Crystal & Case & Method & Remark & Net spin moment (charge state 0) [μB] \\
\hline
an O vacancy with added NH near the interface of amorphous SiO2 on amorphous InGaZnO4 & 3.3 Å into the amorphous InGaZnO4 from interface 1 & HSE06 hybrid DFT & one site in one model & 0.00 \\